We ran r²SCAN+U and HSE06 on monoclinic MgMnO(PO₄) in Cc, no. 9 (remark: signs depend on the cell's orientation) and found that its piezoelectric stress coefficient (e11) is -0.56 C/m², its piezoelectric stress coefficient (e12) is -0.18 C/m², its piezoelectric stress coefficient (e13) is 0.04 C/m², its piezoelectric stress coefficient (e15) is -0.04 C/m², its piezoelectric stress coefficient (e24) is -0.29 C/m² and its piezoelectric stress coefficient (e26) is 0.10 C/m².

We ran r2SCAN on Ba3Ta6Si4O26 in P-62m (remark: signs depend on the cell's orientation) and found that its piezoelectric stress coefficient (e11) is -0.56 C/m².

We ran r2SCAN on trigonal LGS in P3, no. 143 (remark: signs depend on the cell's orientation) and found that its piezoelectric stress coefficient (e11) is -0.25 C/m², its piezoelectric stress coefficient (e14) is -0.01 C/m², its piezoelectric stress coefficient (e15) is 0.25 C/m², its piezoelectric stress coefficient (e22) is 0.64 C/m², its piezoelectric stress coefficient (e31) is 3.64 C/m² and its piezoelectric stress coefficient (e33) is 3.51 C/m².

We ran r2SCAN on YInTeO6 in P312 (remark: signs depend on the cell's orientation) and found that its piezoelectric stress coefficient (e14) is -0.12 C/m² and its piezoelectric stress coefficient (e22) is 0.23 C/m².

When rhombohedral Zn₂FeSbO₆ in R3, no. 146 is calculated with r²SCAN+U and HSE06 (remark: signs depend on the cell's orientation), the piezoelectric stress coefficient (e11) is -0.01 C/m², the piezoelectric stress coefficient (e14) is -0.07 C/m², the piezoelectric stress coefficient (e15) is -0.21 C/m², the piezoelectric stress coefficient (e22) is 0.13 C/m², the piezoelectric stress coefficient (e31) is -0.41 C/m² and the piezoelectric stress coefficient (e33) is 0.63 C/m².

When trigonal BaIrTeO₆ in P312, no. 149 is calculated with r²SCAN and HSE06 (remark: signs depend on the cell's orientation), the piezoelectric stress coefficient (e14) is -0.05 C/m² and the piezoelectric stress coefficient (e22) is -0.14 C/m².

We ran r²SCAN+rVV10 and r²SCAN on tetragonal AgGa₂AsSe₂ in I4̄m2, no. 119 (remark: signs depend on the cell's orientation) and found that its piezoelectric stress coefficient (e15) is 0.12 C/m² and its piezoelectric stress coefficient (e31) is 0.03 C/m².

When cubic TiMnRuSb in F4̄3m, no. 216 is calculated with r2SCAN (remark: signs depend on the cell's orientation), the piezoelectric stress coefficient (e14) is -0.21 C/m².

When BaCuAsS4 in I-4 is calculated with r²SCAN+rVV10 and r²SCAN (remark: signs depend on the cell's orientation), the piezoelectric stress coefficient (e14) is -0.05 C/m², the piezoelectric stress coefficient (e15) is -0.16 C/m², the piezoelectric stress coefficient (e31) is -0.12 C/m² and the piezoelectric stress coefficient (e36) is -0.25 C/m².

We ran r²SCAN+rVV10 and r²SCAN on monoclinic BaAs₂ in Pc, no. 7 (remark: signs depend on the cell's orientation) and found that its piezoelectric stress coefficient (e31) is -0.11 C/m², its piezoelectric stress coefficient (e32) is -0.09 C/m², its piezoelectric stress coefficient (e33) is 0.22 C/m² and its piezoelectric stress coefficient (e35) is 0.17 C/m².

We ran r2SCAN on monoclinic Bi₇O₅F₁₁ in C2, no. 5 (remark: signs depend on the cell's orientation) and found that its piezoelectric stress coefficient (e14) is -0.22 C/m², its piezoelectric stress coefficient (e16) is -0.06 C/m², its piezoelectric stress coefficient (e21) is -0.08 C/m², its piezoelectric stress coefficient (e22) is -0.09 C/m², its piezoelectric stress coefficient (e23) is -0.11 C/m² and its piezoelectric stress coefficient (e25) is -0.11 C/m².

When CdZnGe2As4 in I-4 is calculated with r2SCAN (remark: signs depend on the cell's orientation), the piezoelectric stress coefficient (e14) is -0.03 C/m², the piezoelectric stress coefficient (e15) is -0.01 C/m², the piezoelectric stress coefficient (e31) is -0.01 C/m² and the piezoelectric stress coefficient (e36) is -0.21 C/m².

We ran r2SCAN on triclinic Hf₂ON₂ in P1, no. 1 (remark: signs depend on the cell's orientation) and found that its piezoelectric stress coefficient (e31) is -0.13 C/m², its piezoelectric stress coefficient (e32) is 0.03 C/m², its piezoelectric stress coefficient (e33) is 0.12 C/m², its piezoelectric stress coefficient (e34) is -0.20 C/m², its piezoelectric stress coefficient (e35) is -0.06 C/m² and its piezoelectric stress coefficient (e36) is 0.01 C/m².

We ran r²SCAN and PBEsol+U on orthorhombic Ca₆Co(CN₂)₂N₃ in P2₁2₁2, no. 18 (remark: signs depend on the cell's orientation) and found that its piezoelectric stress coefficient (e14) is -0.60 C/m², its piezoelectric stress coefficient (e25) is -0.08 C/m² and its piezoelectric stress coefficient (e36) is -0.19 C/m².

When orthorhombic ScNbIr₂Sb₂ in Pmn2₁, no. 31 is calculated with r2SCAN (remark: signs depend on the cell's orientation), the piezoelectric stress coefficient (e15) is 0.39 C/m², the piezoelectric stress coefficient (e24) is -0.40 C/m², the piezoelectric stress coefficient (e31) is 0.44 C/m², the piezoelectric stress coefficient (e32) is -0.33 C/m² and the piezoelectric stress coefficient (e33) is 0.10 C/m².

When monoclinic GeAsP in P2₁, no. 4 is calculated with r²SCAN+rVV10 and r²SCAN (remark: signs depend on the cell's orientation), the piezoelectric stress coefficient (e34) is -0.03 C/m² and the piezoelectric stress coefficient (e36) is 0.03 C/m².

When monoclinic Cu₂C₅NH₄SCl in Pc, no. 7 is calculated with r2SCAN (remark: signs depend on the cell's orientation), the piezoelectric stress coefficient (e31) is 0.01 C/m², the piezoelectric stress coefficient (e32) is 0.07 C/m², the piezoelectric stress coefficient (e33) is 0.04 C/m² and the piezoelectric stress coefficient (e35) is 0.04 C/m².

We ran r2SCAN on orthorhombic phosphoryl nitride in I2₁2₁2₁, no. 24 (remark: signs depend on the cell's orientation) and found that its piezoelectric stress coefficient (e14) is -0.08 C/m², its piezoelectric stress coefficient (e25) is -0.15 C/m² and its piezoelectric stress coefficient (e36) is -0.42 C/m².

We ran r2SCAN on monoclinic Bi₆ZnO₈(SO₄)₂ in C2, no. 5 (remark: signs depend on the cell's orientation) and found that its piezoelectric stress coefficient (e14) is 0.11 C/m², its piezoelectric stress coefficient (e16) is 0.12 C/m², its piezoelectric stress coefficient (e21) is 0.47 C/m², its piezoelectric stress coefficient (e22) is 1.29 C/m², its piezoelectric stress coefficient (e23) is 0.74 C/m² and its piezoelectric stress coefficient (e25) is 0.04 C/m².

We ran r²SCAN+rVV10 and r²SCAN on trigonal RhSeF in P3m1, no. 156 (remark: signs depend on the cell's orientation) and found that its piezoelectric stress coefficient (e15) is 0.08 C/m², its piezoelectric stress coefficient (e22) is 0.13 C/m², its piezoelectric stress coefficient (e31) is -0.63 C/m² and its piezoelectric stress coefficient (e33) is -0.44 C/m².

When triclinic Ag₃InF₈ in P1, no. 1 is calculated with PBEsol+U (remark: signs depend on the cell's orientation), the piezoelectric stress coefficient (e21) is 0.01 C/m², the piezoelectric stress coefficient (e22) is -0.13 C/m², the piezoelectric stress coefficient (e23) is 0.01 C/m², the piezoelectric stress coefficient (e24) is -0.03 C/m², the piezoelectric stress coefficient (e25) is 0.05 C/m² and the piezoelectric stress coefficient (e26) is 0.00 C/m².

We ran r2SCAN on triclinic SrWN₃ in P1, no. 1 (remark: signs depend on the cell's orientation) and found that its piezoelectric stress coefficient (e11) is -0.92 C/m², its piezoelectric stress coefficient (e12) is 0.23 C/m², its piezoelectric stress coefficient (e13) is 0.04 C/m², its piezoelectric stress coefficient (e14) is 0.17 C/m², its piezoelectric stress coefficient (e15) is 0.49 C/m² and its piezoelectric stress coefficient (e16) is -0.76 C/m².

When Li2O2 in P-62m is calculated with r2SCAN (remark: signs depend on the cell's orientation), the piezoelectric stress coefficient (e11) is -0.22 C/m².

When trigonal BaMgO₂ in P3₁21, no. 152 is calculated with r2SCAN (remark: signs depend on the cell's orientation), the piezoelectric stress coefficient (e11) is 0.62 C/m² and the piezoelectric stress coefficient (e14) is 0.20 C/m².

When monocarboaluminate (Ca₄Al₂(CO₃)(OH)₁₂·5H₂O) is calculated with r²SCAN+rVV10 and r²SCAN (remark: signs depend on the cell's orientation), the piezoelectric stress coefficient (e31) is 0.01 C/m², the piezoelectric stress coefficient (e32) is 0.01 C/m², the piezoelectric stress coefficient (e33) is 0.02 C/m², the piezoelectric stress coefficient (e34) is -0.02 C/m², the piezoelectric stress coefficient (e35) is 0.01 C/m² and the piezoelectric stress coefficient (e36) is 0.02 C/m².

We ran r²SCAN+rVV10 and r²SCAN on NaInBr4 in P212121 (remark: signs depend on the cell's orientation) and found that its piezoelectric stress coefficient (e14) is -0.06 C/m², its piezoelectric stress coefficient (e25) is -0.02 C/m² and its piezoelectric stress coefficient (e36) is -0.16 C/m².

When triclinic Sr₂MoO₅ in P1, no. 1 is calculated with r2SCAN (remark: signs depend on the cell's orientation), the piezoelectric stress coefficient (e21) is 0.00 C/m², the piezoelectric stress coefficient (e22) is 0.00 C/m², the piezoelectric stress coefficient (e23) is 0.00 C/m², the piezoelectric stress coefficient (e24) is 0.00 C/m², the piezoelectric stress coefficient (e25) is 0.03 C/m² and the piezoelectric stress coefficient (e26) is -0.03 C/m².

When tetragonal CdBeO₂ in I4̄2d, no. 122 is calculated with r2SCAN (remark: signs depend on the cell's orientation), the piezoelectric stress coefficient (e14) is 0.63 C/m² and the piezoelectric stress coefficient (e36) is 1.39 C/m².

We ran r2SCAN on rhombohedral GeNb₂O₆ in R3, no. 146 (remark: signs depend on the cell's orientation) and found that its piezoelectric stress coefficient (e11) is 0.02 C/m², its piezoelectric stress coefficient (e14) is -0.01 C/m², its piezoelectric stress coefficient (e15) is -0.45 C/m², its piezoelectric stress coefficient (e22) is 0.63 C/m², its piezoelectric stress coefficient (e31) is -0.10 C/m² and its piezoelectric stress coefficient (e33) is 0.14 C/m².

When BaSrAl4O8 in Imm2 is calculated with r2SCAN (remark: signs depend on the cell's orientation), the piezoelectric stress coefficient (e15) is 0.10 C/m², the piezoelectric stress coefficient (e24) is 0.01 C/m², the piezoelectric stress coefficient (e31) is -0.14 C/m², the piezoelectric stress coefficient (e32) is 0.21 C/m² and the piezoelectric stress coefficient (e33) is -1.19 C/m².

We ran r2SCAN on triclinic RuSi₄P₄ in P1, no. 1 (remark: signs depend on the cell's orientation) and found that its piezoelectric stress coefficient (e11) is 0.24 C/m², its piezoelectric stress coefficient (e12) is 0.08 C/m², its piezoelectric stress coefficient (e13) is -0.04 C/m², its piezoelectric stress coefficient (e14) is 0.01 C/m², its piezoelectric stress coefficient (e15) is 0.03 C/m² and its piezoelectric stress coefficient (e16) is -0.03 C/m².

We ran r2SCAN on dravite tourmaline NaMg₃Al₆Si₆O₁₈(BO₃)₃(OH)₄ (remark: signs depend on the cell's orientation) and found that its piezoelectric stress coefficient (e15) is -0.26 C/m², its piezoelectric stress coefficient (e22) is -0.02 C/m², its piezoelectric stress coefficient (e31) is -0.24 C/m² and its piezoelectric stress coefficient (e33) is -0.30 C/m².